Calculated properties

Q: What does r2SCAN meta-GGA give for an O atom (bonded to 3 In and 1 Zn; 3.04 Å from the defect) at an O vacancy with one H 2.8 Å away (charge -1; as H on metal; the missing O was bonded to 3 In; the metals nearest to the vacant site are In at 1.4 Å, Zn at 2.0 Å, Zn at 2.4 Å, In at 2.5 Å and Zn at 3.2 Å) in In-Zn-O in the amorphous phase (In:Zn at. ratio 2:1) (remark: not checked against measurements; a learned potential made the glass; the structure isn't a minimum in HSE06; it may ionize in a larger cell; metals trap two of the electrons, and in HSE06 such forms are almost never as stable as charge +1; without the cell's charged background, about 0.2 eV higher per unit of positive charge; with the core hole its sign may differ)?
A: The initial-state O 1s binding-energy shift (relative to its element's mean in the defect-free film) is 0.30 eV and the initial-state O 1s binding-energy shift (relative to the same atom without the defect) is 0.03 eV.

Q: What does r2SCAN meta-GGA give for an O atom (bonded to 4 In; 3.95 Å from the defect) at an O vacancy (charge +2; the missing O was bonded to 2 In and 2 Zn; nearest metals Zn at 2.1 Å, Zn at 2.2 Å, In at 2.3 Å, In at 2.8 Å and In at 3.3 Å) in amorphous In-Zn oxide (In:Zn = 1:1) (remark: not checked against measurements; a learned potential made the glass; without the cell's charged background, about 0.2 eV higher per unit of positive charge; with the core hole its sign may differ)?
A: The initial-state O 1s binding-energy shift (relative to its element's mean in the defect-free film) is 0.23 eV and the initial-state O 1s binding-energy shift (relative to the same atom without the defect) is 0.41 eV.